Computed values

We ran Tersoff (force field) on gallium arsenide (GaAs) (-4.5% biaxial strain parallel to (001), zero out-of-plane strain) and found that its energy relative to the unstrained cell is 55.07 meV/atom and its mean in-plane stress, positive in tension is -9.615 GPa.
When graphite (C) (space group P63/mmc, No. 194) (under biaxial strain of -1.2% in the (0001) plane) is calculated with LDA, the energy relative to the unstrained cell is 10.32 meV/atom and the mean in-plane stress, positive in tension is -16.62 GPa.
When rutile GeO2 (under biaxial strain of +1% in the (001) plane) is calculated with rigid-ion Morse (force field), the energy relative to the unstrained cell is 2.836 meV/atom and the mean in-plane stress, positive in tension is 4.708 GPa.
We ran PBE on magnesium zinc oxide (Mg3ZnO4) (space group I4/mmm, No. 139) (under biaxial strain of +1.2% in the (001) plane) and found that its energy relative to the unstrained cell is 2.039 meV/atom and its mean in-plane stress, positive in tension is 3.050 GPa.
When alpha-Zr (space group P63/mmc) (+2% biaxial strain in the (0001) plane) is calculated with EAM (force field), the energy relative to the unstrained cell is 9.047 meV/atom and the mean in-plane stress, positive in tension is 3.131 GPa.
We ran PET-OMat-S (machine-learned potential) on AlB2N2P (space group P3m1, No. 156) (under biaxial strain of +1.5% in the (0001) plane) and found that its energy relative to the unstrained cell is 5.907 meV/atom and its mean in-plane stress, positive in tension is 6.363 GPa.
When SiC (space group P3m1, No. 156) (-2% uniaxial deformation along [1-100]) is calculated with Tersoff (force field), the energy relative to the unstrained cell is 5.824 meV/atom and the uniaxial stress, positive in tension is -8.815 GPa.
We ran PET-OMAD-S (machine-learned potential) on Si2GeSn (space group Pmm2, No. 25) (under biaxial strain of +1.5% in the (001) plane) and found that its energy relative to the unstrained cell is 3.259 meV/atom and its mean in-plane stress, positive in tension is 1.461 GPa.
When rock-salt CaTe (under biaxial strain of +2% in the (001) plane) is calculated with PET-OMat-S (machine-learned potential), the energy relative to the unstrained cell is 6.911 meV/atom and the mean in-plane stress, positive in tension is 1.587 GPa.
When marcasite-type FeSe2 (space group Pnnm) (+1% uniaxial strain along [001]) is calculated with PET-OMat-S (machine-learned potential), the energy relative to the unstrained cell is 1.103 meV/atom and the uniaxial stress, positive in tension is 2.102 GPa.
We ran PBEsol on vacancy-ordered double perovskite Cs2SnCl6 (space group Fm-3m, No. 225) (under biaxial strain of -0.5% in the (001) plane) and found that its energy relative to the unstrained cell is 0.154 meV/atom and its mean in-plane stress, positive in tension is -0.095 GPa.
When cubic AlP (under biaxial strain of +1.6% in the (110) plane) is calculated with PET-OMAD-S (machine-learned potential), the energy relative to the unstrained cell is 5.363 meV/atom and the mean in-plane stress, positive in tension is 2.586 GPa.
We ran MACE-MPA-0 (machine-learned potential) on rutile-type IrO2 (-2.25% biaxial strain parallel to (100), zero out-of-plane strain) and found that its energy relative to the unstrained cell is 21.22 meV/atom and its mean in-plane stress, positive in tension is -14.10 GPa.
We ran SevenNet-l3i5 (machine-learned potential) on ceria (CeO2) (space group Fm-3m) (-0.75% biaxial strain in the (001) plane) and found that its energy relative to the unstrained cell is 1.722 meV/atom and its mean in-plane stress, positive in tension is -2.727 GPa.
We ran EAM (force field) on ZrW2 (space group Fd-3m) (+1% biaxial strain in the (110) plane) and found that its energy relative to the unstrained cell is 4.250 meV/atom and its mean in-plane stress, positive in tension is 3.638 GPa.
When zinc-blende BP (space group F-43m) (+1% uniaxial strain along [111], other dimensions held) is calculated with PBEsol, the energy relative to the unstrained cell is 1.303 meV/atom and the uniaxial stress, positive in tension is 4.100 GPa.
We ran r2SCAN on gallium antimonide (GaSb) (under biaxial strain of -2% in the (001) plane) and found that its energy relative to the unstrained cell is 6.598 meV/atom and its mean in-plane stress, positive in tension is -1.918 GPa.
When aluminum arsenide (AlAs) (under biaxial strain of -2.25% in the (001) plane) is calculated with LDA, the energy relative to the unstrained cell is 8.517 meV/atom and the mean in-plane stress, positive in tension is -2.790 GPa.
When B2NAs (space group P-4m2) (-1.5% uniaxial strain along [110]) is calculated with GFN1-xTB (tight binding), the energy relative to the unstrained cell is 2.240 meV/atom and the uniaxial stress, positive in tension is -4.966 GPa.
We ran PBE+D3(BJ) on AlB3N4 (space group P-4m2) (-0.75% biaxial strain in the (100) plane) and found that its energy relative to the unstrained cell is 2.177 meV/atom and its mean in-plane stress, positive in tension is -6.468 GPa.
When Mo (space group Im-3m) (-0.8% biaxial strain in the (001) plane) is calculated with spline MEAM (force field), the energy relative to the unstrained cell is 3.035 meV/atom and the mean in-plane stress, positive in tension is -3.870 GPa.
When zinc selenide (ZnSe) (under biaxial strain of +0.8% in the (001) plane) is calculated with Stillinger-Weber (force field), the energy relative to the unstrained cell is 0.841 meV/atom and the mean in-plane stress, positive in tension is 0.745 GPa.
When NaYSe2 (space group R-3m) (-2.4% biaxial strain in the (0001) plane, other dimensions held) is calculated with PBE, the energy relative to the unstrained cell is 10.91 meV/atom and the mean in-plane stress, positive in tension is -2.925 GPa.
When TiSiC2 (space group P-4m2) (-2% biaxial strain in the (110) plane) is calculated with LDA, the energy relative to the unstrained cell is 7.076 meV/atom and the mean in-plane stress, positive in tension is -5.025 GPa.
We ran PET-MAD-S 1.6 (machine-learned potential) on InAlPAs (space group P3m1, No. 156) (+2.4% biaxial strain parallel to (0001), zero out-of-plane strain) and found that its energy relative to the unstrained cell is 13.93 meV/atom and its mean in-plane stress, positive in tension is 3.663 GPa.
When calcite CaCO3 (+1.5% uniaxial deformation along [0001]) is calculated with PET-OMAD-S (machine-learned potential), the energy relative to the unstrained cell is 0.459 meV/atom and the uniaxial stress, positive in tension is 0.844 GPa.
We ran rSCAN on Al2AsSb (space group P-4m2, No. 115) (under biaxial strain of +1% in the (001) plane) and found that its energy relative to the unstrained cell is 1.608 meV/atom and its mean in-plane stress, positive in tension is 0.991 GPa.
We ran PET-MAD-S 1.6 (machine-learned potential) on B2 RuGa (+2% biaxial strain parallel to (110), zero out-of-plane strain) and found that its energy relative to the unstrained cell is 13.41 meV/atom and its mean in-plane stress, positive in tension is 7.596 GPa.
When A15 Nb3Sb (uniaxial ε_[001] = -3.6%, ε_⊥ = 0) is calculated with PBE, the energy relative to the unstrained cell is 26.15 meV/atom and the uniaxial stress, positive in tension is -13.05 GPa.
We ran PET-OMat-S (machine-learned potential) on B1 PbTe (under biaxial strain of +0.5% in the (001) plane) and found that its energy relative to the unstrained cell is 0.546 meV/atom and its mean in-plane stress, positive in tension is 0.485 GPa.
We ran LDA on antifluorite Na2S (under biaxial strain of -1.5% in the (110) plane) and found that its energy relative to the unstrained cell is 2.218 meV/atom and its mean in-plane stress, positive in tension is -1.107 GPa.
We ran PET-OMAD-S+D3(BJ) (machine-learned potential) on gallium aluminum nitride (GaAlN2) (space group R3m, No. 160) (-0.5% uniaxial deformation along [1-100]) and found that its energy relative to the unstrained cell is 0.245 meV/atom and its uniaxial stress, positive in tension is -1.443 GPa.